Formula  Space group  Theory  Magnetization M [Bohr magnetons per atom]
GaCo4FeMnSi  P4/mmm  r2SCAN meta-GGA  1.25